formula  space group  system  functional  remark  work function [eV]
Al₅Ru₆Ti  Cmmm, No. 65  (010) facet, 19.0 Å thick layer  HSE06  -  4.75
Rh₃W  Pmmn, No. 59  (100) facet, 6.5 Å thick layer  HSE06  -  5.16
ordered GeSb₂S₀.₅Te₃.₅  Pm, No. 6  freestanding sheet, 2 ML  r2SCAN  doubtful  5.62
AuNi₂Sn₄  R3̄m, No. 166  (112̄0) facet, 10.5 Å thick layer  HSE06  -  4.54
Ta4In  I4/m  (001) surface, 6.9 Å film  HSE06  -  3.59
SrAu2Ga2Sn  P-3m1  (11-20) surface, 6.8 Å film  r2SCAN+SOC  -  3.73
AuCuPt₄  P4/mmm, No. 123  (110) facet, 9.8 Å thick layer  vdW-DF3-opt2  -  5.78
η-TiNi3  P63/mmc  (0001) surface, 18.5 Å film  LDA  -  5.15
BaInPt₂Sn  P2₁/m, No. 11  (010) facet, 7.0 Å thick layer  PBEsol  -  3.51
InSn  Pmmn, No. 59  (001) facet, 13.4 Å thick layer  PBEsol  doubtful  4.07
HfSiW  -  slab cut parallel to the (100) plane, with a thickness of about 10 Å  r2SCAN  -  3.40
F₂RuY₂  I4/mmm, No. 139  (100) facet, 3.5 Å thick layer  vdW-DF-C09  doubtful  2.53